First-principles data

SrNi2Al9 (P6/mmm) / DFT (r2SCAN) / Δa/a (%) per 1% ΔV/V: 0.32 / per cent change in c-axis length for a unit-cell volume change of 1 per cent: 0.35